Simulation summary

Q: What does rVV10 give for Sn2Pb6Se5Te3 in Pm?
A: The average of the 3 shortest interatomic distances from the Pb site is 3.111 angstrom.

Q: What does DFT-r2SCAN give for ordered Sn3PbS0.5Se2.5Te in Pm, No. 6?
A: The average of the 3 shortest interatomic distances from the Pb site is 2.897 angstrom.